Calculated properties

[r2SCAN+rVV10] α-cristobalite SiO2(101) surface with 4.9 single silanol groups/nm², reaction O-SiH2(SiH3)* + H2O → O-SiH2(OH)* + SiH4 (co-reactant's ligand exchange; following O-H* + Si3H8 → O-SiH2(SiH3)* + SiH4; the grafted Si is bonded to one O of the surface), 1.63 nm² cell: saddle-point distance R(H···Si) of the bond formed in the reaction = 2.34 Å, saddle-point distance R(Si···O) of the bond formed in the reaction = 1.77 Å, saddle-point distance R(O···H) of the bond broken in the reaction = 1.01 Å, Si-Si distance at the transition state (a bond that the reaction breaks) = 2.91 Å, saddle-point imaginary-mode frequency (lower bound) = 278 1/cm
[r2SCAN+rVV10] 3C-SiC(001)-2x1, H-covered except at the site, reaction PH2* → PH* + H* (decomposition of an adsorbed fragment; the group's H moves to a surface Si atom that is bonded to its site) at the two atoms of one dimer (Si-PH2 and bare Si), 1.52 nm² cell (remark: the reference surface relaxed to a lower form): TS distance between the H and Si atoms that become bonded = 1.82 Å, transition-state interatomic distance of the P–H bond broken in the reaction = 1.74 Å, lower bound on the imaginary mode frequency at the first-order saddle point = 1371 1/cm